First-principles data

* K2AlInSb2 [Cm]: PBEsol heat of formation -0.32 eV per atom
* K3GaF6 [I4/m]: PET-MAD-S 1.6+D3(BJ) (machine-learned potential) heat of formation -3.11 eV per atom